Simulation summary

According to MS0, ScTi₂CrO₆ [#146] (remark: doubtful: it includes the strain energy of another functional's geometry) has a formation enthalpy of -3.1 eV/atom.